DFT results

compound & case & method & remark & stable charge state q at E$_F$ = E$_V$ (amorphous In$_3$GaZn$_2$O$_8$) [e] & q at E$_F$ = E$_{CBM}$ of amorphous In$_3$GaZn$_2$O$_8$ [e] \\
\hline
oxygen interstitial near the heterointerface of an amorphous HfO$_2$ film on amorphous In$_3$GaZn$_2$O$_8$ & 5.1 Å into the amorphous HfO2 from interface 1, bonded to 2 Hf + 1 O at charge 0, bonded to 3 Hf at charge -2 & TASK & one site in one model; shallow levels aren't counted; includes a wider rearrangement of the stack & 0.00 & -2 \\
Zn_Al defect near the interface between amorphous Al$_2$O$_3$ and the amorphous In$_3$GaZn$_2$O$_8$ beneath it & 5.2 Å into the amorphous Al2O3 from interface 1, at a site bonded to 5 O & r2SCAN & one site in one model; shallow levels aren't counted & 0.00 & -1 \\